When Ag4 Pt4 Sc1 Y3 (Cm, No. 8) (under uniaxial strain of +3.6% in the [100] direction) is calculated with r2SCAN, the density of states within about 0.4 eV of the Fermi level is 0.444 states/eV per atom, the energy relative to the unstrained cell is 6.453 meV/atom and the uniaxial stress, positive in tension is 2.869 GPa.
When Co2Al5 (P63/mmc) (+0.8% biaxial strain in the (11-20) plane) is calculated with r2SCAN, the density of states within about 0.4 eV of the Fermi level is 0.257 states/eV per atom, the energy relative to the unstrained cell is 1.497 meV/atom and the mean in-plane stress, positive in tension is 2.228 GPa.
We ran PBEsol on Ag8 Ti5 V1 (Cmmm, No. 65) (-1.2% equibiaxial strain in (001)) (remark: not the ground state) and found that its density of states within about 0.4 eV of the Fermi level is 0.713 states/eV per atom, its spin polarisation near the Fermi level is 14.72 %, its largest spin moment on one atom is 1.873 μB, its energy relative to the unstrained cell is 4.203 meV/atom and its mean in-plane stress, positive in tension is -3.564 GPa.
When B5 In3 N5 P3 (P3m1, No. 156) is calculated with r2SCAN+D4, the density of states within about 0.4 eV of the Fermi level is 0.303 states/eV per atom.
When MnPd4Pt (C2/m) (+1% biaxial strain in the (001) plane) is calculated with mTASK, the density of states within about 0.4 eV of the Fermi level is 0.900 states/eV per atom and the largest spin moment on one atom is 4.429 μB.
We ran PBEsol on Co1 Pt7 (I4/mmm, No. 139) (remark: not the ground state) and found that its density of states within about 0.4 eV of the Fermi level is 1.458 states/eV per atom and its largest spin moment on one atom is 2.036 μB.
We ran OFR2 on B4 Ni7 Pt1 (Cmm2, No. 35) and found that its density of states within about 0.4 eV of the Fermi level is 0.639 states/eV per atom.
When Mo1 S8 Sn1 Ti2 (Pmm2, No. 25) (fixed Ti2VMoS8 cell) is calculated with r2SCAN+rVV10, the density of states within about 0.4 eV of the Fermi level is 0.426 states/eV per atom.
When Al3 Ru4 Ti1 (Cmmm, No. 65) is calculated with BEEF-vdW (remark: doubtful: the average over energy may be far from the value at the Fermi level itself, and can even change the other way), the density of states within about 0.4 eV of the Fermi level is 0.757 states/eV per atom.
When Al2 Co1 Cu6 Ru3 (Cm, No. 8) is calculated with r2SCAN, the density of states within about 0.4 eV of the Fermi level is 0.530 states/eV per atom, the spin polarisation near the Fermi level is -10.72 % and the largest spin moment on one atom is 2.051 μB.
When Hf1 N2 W1 (P-6, No. 174) ((10-10) plane strained biaxially by +1.6%, remaining dimensions unchanged) is calculated with LDA, the density of states within about 0.4 eV of the Fermi level is 0.171 states/eV per atom, the energy relative to the unstrained cell is 13.61 meV/atom and the mean in-plane stress, positive in tension is 11.68 GPa.
When μ-Ta7Ni6 is calculated with LDA, the density of states within about 0.4 eV of the Fermi level is 0.956 states/eV per atom.